When the (010) surface plane of B4N3P (Cm) (5.4 Å thick film) is calculated with PBEsol, the average nearest-neighbor distance is 1.485 Å, the geometric slab thickness excluding atomic radii is 7.274 Å and the closest atom–atom distance is 1.413 Å.
We ran PBE on the (11-20) surface plane of NiAuSn2 (P-3m1) (6.3 Å thick film) and found that its average nearest-neighbor distance is 2.604 Å, its geometric slab thickness excluding atomic radii is 4.149 Å and its closest atom–atom distance is 2.556 Å.
We ran rVV10 on a sheet of MnPSe3 (C2/m) (2 layers) (remark: not the ground state) and found that its average nearest-neighbor distance is 2.340 Å, its thickness t measured between outermost atomic centres is 10.20 Å and its average layer-to-layer distance is 6.759 Å.
We ran PBEsol on the (010) surface plane of ScCu2InO4 (C2/m) (6.5 Å thick film) and found that its average nearest-neighbor distance is 1.876 Å, its geometric slab thickness excluding atomic radii is 4.905 Å and its closest atom–atom distance is 1.812 Å.